Simulation summary

orthorhombic molybdenum mononitride in Pnma, no. 62, solute Pt atoms, rich limits set by the pure elements or spontaneous vacancies, ignoring other compounds / r²SCAN (remark: this method missed its lab check; the perfect host can distort, which makes this less sure; this route is in doubt) / equilibrium Ea for Mo-vacancy-assisted diffusion from the ground-state site, Mo-rich 2.99 eV / activation energy for Mo-vacancy-mediated diffusion at equilibrium under N-rich conditions, referenced to the most stable site 1.97 eV
cubic trimolybdenum silicide in Pm-3n, no. 223, solute Ru atoms, rich limits set by the pure elements or spontaneous vacancies, ignoring other compounds / PBEsol on r²SCAN geometries (remark: the same calculation in r2SCAN missed its lab check; this route is in doubt) / equilibrium Ea for Mo-vacancy-assisted diffusion from the ground-state site, Mo-rich 4.99 eV / activation energy for Mo-vacancy-mediated diffusion at equilibrium under Si-rich conditions, referenced to the most stable site 4.39 eV
Mo3Al in Pm-3n, dissolved Ni, rich limits set by the pure elements or spontaneous vacancies, ignoring other compounds / RPBE on r²SCAN geometries (remark: the same calculation in r2SCAN missed its lab check; this route is in doubt) / equilibrium Ea for Mo-vacancy-assisted diffusion from the ground-state site, Mo-rich 6.17 eV / activation energy for Mo-vacancy-mediated diffusion at equilibrium under Al-rich conditions, referenced to the most stable site 4.98 eV
hexagonal molybdenum phosphide in P-6m2, no. 187, solute Be atoms, rich limits set by the pure elements or spontaneous vacancies, ignoring other compounds / r²SCAN (remark: this method missed its lab check; this route is in doubt) / equilibrium Ea for Mo-vacancy-assisted diffusion from the ground-state site, Mo-rich 8.46 eV / activation energy for Mo-vacancy-mediated diffusion at equilibrium under P-rich conditions, referenced to the most stable site 4.65 eV
orthorhombic dimolybdenum carbide in Pbcn, no. 60, solute Si atoms, rich limits set by the pure elements or spontaneous vacancies, ignoring other compounds / PBEsol on r²SCAN geometries (remark: the same calculation in r2SCAN missed its lab check) / equilibrium Ea for Mo-vacancy-assisted diffusion from the ground-state site, Mo-rich 5.27 eV / activation energy for Mo-vacancy-mediated diffusion at equilibrium under C-rich conditions, referenced to the most stable site 4.97 eV